Simulation summary

Formula, System, Theory, Remark, "Log10 of the rate constant of crossing the barrier in s⁻¹ (from an intermediate, 100 °C)", "Log10 of the rate constant of crossing the barrier in s⁻¹ (from an intermediate, 200 °C)", "Log10 of the rate constant of crossing the barrier in s⁻¹ (from an intermediate, 300 °C)", "Log10 of the rate constant of crossing the barrier in s⁻¹ (from an intermediate, 400 °C)"
a-SiO2 (4.1 OH/nm²), "reaction O-H* + SiH3(NsBu2) → O-SiH3* + HNsBu2 (first ligand exchange; NsBu2 = di-sec-butylamido), 1.45 nm² cell", transition-state theory on rev-vdW-DF2//r2SCAN+rVV10, r2SCAN+rVV10 missed its lab check on barriers; one patch of a glass that a learned potential made; the products lie above the transition state, 11.1, 11.5, 11.7, 11.9